DFT results

Crystal, Space group, Case, Theory, Remark, Result
In4BAs2Sb3, "Cm, No. 8", "Pb replacing In (Pb_In) (next to 4 Sb), 1 out of 12", PW91, -, N(E) within ~0.4 eV of E_F 0.155 states/eV per atom
SiGe, "Cm, No. 8", "Pb replacing Ge (Pb_Ge) (site 2 of 7), 1 out of 21", PW91, doubtful: it includes the strain energy of another functional's geometry, energy of substitution 1.26 eV
Zr3CN2(010) surface, "Immm, No. 71", thickness t = 9.2 Å, PBEsol, -, N(E) within ~0.2 eV of E_F 0.239 states/eV per atom
Co4GeSi3, R3, "Zn substituting for Co (next to 6 Co, 1 Ge and 6 Si), 1 in 16", PBE, doubtful, total spin magnetic moment of the cell 0.482 μ_B; largest local magnetic moment (spin contribution) 0.039 μ_B
hexagonal La2O2S, "P-3m1, No. 164", "neutral S vacancy (V_S), pure-element reservoirs, 30-atom supercell", PBEsol, -, E_form 4.90 eV
Janus PtSSe, P3m1, "sheet, 3 layers", r2SCAN, doubtful, IP 5.86 eV
AlInCu2O4(010) surface, "C2/m, No. 12", thickness t = 6.2 Å, PBE, -, computed E_gap 0.40 eV
Mg3STe2, "P3m1, No. 156", -, PBEsol, -, ΔH_f -0.96 eV/atom
NbTa2Ge6(001) surface, "C222, No. 21", thickness t = 20.4 Å, LDA, -, N(E) within ~0.2 eV of E_F 0.572 states/eV per atom
CdGeSe2, R3m, -, LDA, doubtful: it includes the strain energy of another functional's geometry, ΔH_f -0.14 eV/atom
GaInAsP, "Pmm2, No. 25", "neutral Ga-on-As antisite defect (Ga_As) (next to 4 Ga), pure-element reservoirs, 24-atom supercell", PBEsol, -, E_form 1.99 eV
B2 RuSc(110) surface, "Pm-3m, No. 221", thickness t = 11.2 Å, PET-OMAD-S (machine-learned potential), -, surface energy σ 2.01 J/m2
Al4GeO8(001) surface, "C2/m, No. 12", thickness t = 22.8 Å, LDA, -, IP 6.88 eV
Ga6PAs5, P3m1, "neutral As vacancy (site 2 of 5), 36-atom cell, from the pure elements", PBE+D3(BJ), doubtful: it includes the strain energy of another functional's geometry, E_form 2.87 eV
W3Ti2(100) surface, "C2/m, No. 12", thickness t = 19.3 Å, PBEsol, -, mean NN distance 2.640 angstrom; slab thickness between the outermost nuclei 17.65 angstrom; minimum atomic pair distance r_min 2.495 angstrom
AlGaIn3Sb5, "Pm, No. 6", -, r2SCAN+D3(BJ), doubtful: it includes the strain energy of another functional's geometry, ΔH_f -0.19 eV/atom